Task: estimate the ωB97M-V//ωB97X-D3(BJ) result for the gas-phase reaction SnH$_{3}$Br⁻ → SnH$_{2}$Br + H⁻ (remark: not checked against measurements).
Answer: reaction energy for dissociation at 0 K 3.07 eV

Q: What does LAK + Boltzmann transport with a constant relaxation time give for Ga$_{2}$Mg$_{5}$ (Ibam, No. 72) (geometry optimized at the r²SCAN level, axis convention c < a < b) (remark: the same calculation in r2SCAN missed its lab check on Hall coefficients for a constant mean free path; the mean Hall coefficient's sign depends on the scattering that is assumed)?
A: The ordinary Hall coefficient R$_{0}$ at 295 K in a weak field parallel to a (negative for electron-like carriers) is -0.786 ×10⁻¹⁰ m³/C, the ordinary R$_{H}$ (B ∥ b, B → 0, 295 K) is -1.99 ×10⁻¹⁰ m³/C, the low-field ordinary Hall coefficient R$_{H}$ at 295 K for B ∥ c is 1.15 ×10⁻¹⁰ m³/C and the orientationally averaged weak-field ordinary Hall coefficient at 295 K is -0.543 ×10⁻¹⁰ m³/C.

Task: estimate the scalar-relativistic LDA result for an isolated system of one neutral lanthanum atom and one neutral platinum atom (lowest potential curve found, separated-atom asymptote set to zero) (remark: not checked against measurements).
Answer: potential energy of interaction with the atoms 0.4 Å apart 9142.5 eV, potential energy of interaction with the atoms 0.45 Å apart 6381.3 eV, potential energy of interaction with the atoms 0.5 Å apart 4603.0 eV, potential energy of interaction with the atoms 0.6 Å apart 2535.0 eV, potential energy of interaction with the atoms 0.7 Å apart 1447.3 eV and potential energy of interaction with the atoms 0.8 Å apart 864.7 eV

Task: estimate the r2SCAN+rVV10//rev-vdW-DF2 result for CH$_{3}$N(C)CHCH(O)N(CH$_{3}$)CH$_{3}$ on the (0001) surface of cobalt (remark: the same calculation in rev-vdW-DF2 missed its lab check).
Answer: E$_{form}$ using CH$_{4}$, NH$_{3}$, H$_{2}$O and H$_{2}$ gases as references 7.43 eV

Q: What does PBEsol ΔSCF on HSE06 geometries give for an O atom (bonded to 2 Zn at 1.94 to 2.11 Å and 2 In at 2.17 to 2.20 Å; 7.0 Å into the amorphous In3GaZn2O8 from the interface) in a stack of amorphous Al2O3 on amorphous In3GaZn2O8 (remark: atoms' shifts narrowly missed their lab check; one small model of the interface)?
A: The oxygen 1s binding energy minus its average over the interior of the amorphous In$_{3}$GaZn$_{2}$O$_{8}$ layer is -0.14 eV, the initial-state O 1s core-level shift with respect to the average line position inside the a-In$_{3}$GaZn$_{2}$O$_{8}$ is -0.05 eV and the final-state part of the O 1s CLS (vs. a-In$_{3}$GaZn$_{2}$O$_{8}$ interior mean) is -0.09 eV.

Task: estimate the PBEsol ΔSCF on r2SCAN+rVV10 geometries result for an I atom (in H2ISi; bonded to Si, and to Ge of the surface) of reacted SiH2I2 (split into H2ISi (on Ge) and I (on Ge)) on bare Ge(100), with buckled dimers (p(2×2)) (coverage 0.78 per nm²) (remark: not checked against measurements; other products may be lower).
Answer: ΔE$_{B}$(I 3d5/2) relative to Si-bonded I in SiH$_{2}$I$_{2}$ gas -1.41 eV

Q: What does r2SCAN+rVV10 give for Re single atom on pristine 1T-phase ZrS$_{2}$ monolayer, free-standing (at its landing site) (remark: this method missed its lab check)?
A: The distance from the sheet's mid-plane is 2.06 Å.

Task: estimate the r2SCAN+rVV10 result for an antiparallel bilayer of CdI2-type CaCl2 on InSe with its upper layer shifted 1/6 of the cell's long diagonal from AbbA AcB stacking (sites lettered from the bottom, anions in capitals, strained to a common lattice, AbbA BaC is at 1/3) (remark: not checked against measurements).
Answer: E − E(AbbA BaC) 48.40 meV per unit cell, distance from the top atomic plane of the lower layer to the bottom atomic plane of the upper layer 3.526 Å and electrostatic potential offset between vacuum plateaus (top minus bottom) 54.7 mV

Q: What does r2SCAN + spin-orbit coupling give for L12 Rh$_{3}$Ta (Pm-3m, No. 221) (remark: not checked against measurements)?
A: The square of the Drude plasma energy, (ħω_p)² is 30.9 eV².

Q: What does LAK on r2SCAN geometries give for an O atom (neighbours Zn at 1.88 Å (which has 4 O), Zn at 1.95 Å (5 O), In at 2.10 Å (5 O); 2.62 Å from the defect) at interstitial H (charge -1; as H on metal; nearest metals In at 1.8 Å, In at 2.5 Å, In at 2.9 Å, Zn at 3.3 Å and Zn at 3.5 Å) in amorphous In-Ga-Zn oxide (In:Ga:Zn = 4:1:1) (remark: such values missed their lab check; a learned potential made the glass; usually not the lowest form at this charge; includes a lasting rearrangement of the glass)?
A: The NQCC C_Q for ¹⁷O is 4.22 MHz and the η (EFG) is 0.45.

Task: estimate the HSE06 (partly with r2SCAN force constants) + T-matrix and Boltzmann transport result for substitutional chlorine on the arsenic site in AsGa (charge state +2, free-carrier scattering neglected) (remark: the same calculation in r2SCAN missed its lab check on dopants that give free carriers; the defect's scattering is probably a little low; rough, as a distortion around the defect is nearly unstable).
Answer: critical defect concentration for a 10% drop in κ$_{L}$ at 300 K 2.9e+18 cm^-3 and critical defect concentration for a 50% drop in κ$_{L}$ at 300 K 6.3e+19 cm^-3

Task: estimate the r2SCAN + spin-orbit coupling result for La$_{3}$Sn$_{5}$ (Cmcm, No. 63) (r²SCAN meta-GGA geometry, axes labelled c, a, b from longest to shortest).
Answer: ρλ along the a axis at constant λ 31.3 ×10⁻¹⁶ Ω m², b-axis ρ₀λ figure of merit in the constant-mean-free-path approximation 36.0 ×10⁻¹⁶ Ω m², product of bulk resistivity and electron mean free path for current along c, with constant mean free path 23.0 ×10⁻¹⁶ Ω m² and ρλ product (constant mean free path, from the direction-averaged conductivity) 29.0 ×10⁻¹⁶ Ω m²

Task: estimate the r2SCAN on r2SCAN+rVV10 geometries result for a surface O atom (bonded to Zn, and to Ta of the adsorbate; 0.3 Å below the adsorbate-free surface's top heavy atom) beside the adsorbed product of the step Ta(NMe2)5 → Ta(NMe2)4* + NMe2* on InGaZnO$_{4}$ (amorphous, bare surface) (θ = 0.86 nm⁻²) (remark: one small patch, and a learned potential made the glass; the product may have lower forms).
Answer: Bader charge on O in the ground state -1.21 e and atoms-in-molecules (AIM) charge on O with the core vacancy present and its charge counted -0.76 e

Q: What does ωB97M-V/C-PCM//B3LYP-D4 give for the aqueous reaction CH3C(O)OOH + Si(OH)(CH3)(SiH3)2 → CH3COOH + Si(OH)(CH3)(SiH3)(OSiH3) (undissociated molecules at 1 mol/L in pure water, no explicit solvent) (remark: checked against only a few measurements)?
A: The free energy of reaction ΔG$_{r}$ (T = 25 °C) is -538.4 kJ mol⁻¹.

Q: What does rev-vdW-DF2//r2SCAN+rVV10 give for the ligand transfer F* + TiCl4 → Cl* + TiFCl3, which hands Cl to a top Al atom (originally bonded to 5 F) on α-AlF$_{3}$ (11-20) surface (1.39 nm^2 surface supercell) (remark: r2SCAN+rVV10 missed its lab check on barriers; a higher saddle may lie on the way; a ligand has nearly transferred in the adsorbed state; a lower path may exist)?
A: The activation barrier relative to the adsorbed state is 0.43 eV.

Q: What does PBE0-D3(BJ)/SMD//B3LYP-D4 give for the aqueous cleavage of the Ge-O bond of Ge(OH)2F-OGe(OH)3 (a cluster model of GeO2) by water (3 further explicit waters, in pure water, associative path) (remark: this method missed its lab check; the change with temperature is unreliable)?
A: The log10 of the Eyring rate constant per bond (s⁻¹) in pure water at 80 °C is 8.8 and the log10 of the Eyring rate constant per bond (s⁻¹) in pure water at 160 °C is 7.7.

Q: What does r2SCAN + a Boltzmann size-effect model give for D022-TiGa3 (I4/mmm) (averaged over orientations, single crystal with fully diffuse surfaces) (remark: not checked against measurements; its bulk resistivity comes from a calculation that missed its lab check)?
A: The film resistivity ρ at t = 5 nm, T = 295 K is 25.0 uOhm cm, the film resistivity ρ at t = 10 nm, T = 295 K is 18.6 uOhm cm, the film resistivity ρ at t = 20 nm, T = 295 K is 15.1 uOhm cm and the film resistivity ρ at t = 50 nm, T = 295 K is 13.0 uOhm cm.

Task: estimate the ωB97M-V//ωB97X-D3(BJ) result for the gas-phase dissociation ZrF3(NH2)⁺ → ZrF3⁺ + NH2 (remark: not checked against measurements).
Answer: reaction energy for dissociation at 0 K 2.44 eV

Task: estimate the rev-vdW-DF2//r2SCAN+rVV10 result for the reaction N2H4 → NHNH2* + H* (dissociative adsorption) on Rh(111) surface, no adsorbates or surface termination groups (periodic surface cell, 0.99 nm²) (remark: not checked against measurements; its electronic state is in doubt; r2SCAN+rVV10's magnetism here may be an artefact).
Answer: E$_{ads}$ before reaction (negative = bound) -1.55 eV, overall reaction energy, from the separated reactants to the product -1.47 eV and reaction energy for the lowest-energy site found, from separated reactants to product -1.94 eV

Task: estimate the HSE06 hybrid DFT result for the Σ15 (5-12)[11-2] symmetric tilt grain boundary in rock-salt MgO (remark: not checked against measurements).
Answer: grain boundary formation energy 2.219 J/m²

Task: estimate the PBEsol on r2SCAN geometries result for interstitial K in amorphous La$_{2}$O$_{3}$ (Fermi energy at midgap) (remark: not checked against measurements; a learned potential made the glass).
Answer: charge state with the lowest formation energy 1 e

Task: estimate the DD-PBE0 on r2SCAN geometries result for interstitial Na in amorphous MgSiO$_{3}$ (defect charge +1, ensemble average over cells) (remark: not checked against measurements; a learned potential made the glass).
Answer: barrier for 10 Å migration out of its deepest site 2.15 eV

Task: estimate the rev-vdW-DF2 result for cyclo[CCHCH(O)CHCH]* on Mo(321).
Answer: Bader charge on the adsorbate (net) -2.10 e, ΔΦ upon adsorption (1 adsorbate per 1.11 nm²) -0.28 eV and ω$_{max}$ of the adsorbate (harmonic) 2998 cm⁻¹

Q: What does DFT (PBEsol) give for the [11-2]-oriented open step edge on the (111) face of CoSi$_{2}$ (fluorite structure, unreconstructed, full Si-Co-Si trilayer termination, single-layer step on vicinal (375), terrace width 9.4 Å, most stable edge in PBEsol at midpoint chemical potentials, lowest-coordinated edge atom 5-fold Si, 1 excess Si per period relative to bulk and terraces) (remark: the same calculation in r2SCAN+rVV10 missed its lab check)?
A: The step-edge formation energy per repeat (Δμ at the centre of the window between the elemental limits) is 1338 meV, the formation energy per unit length of step edge (chemical potentials centered between the pure-element bounds) is 205.6 meV/Å, the ledge energy per edge period in equilibrium with a pure cobalt reservoir is 1776 meV and the ledge energy per edge period in equilibrium with a pure silicon reservoir is 900 meV.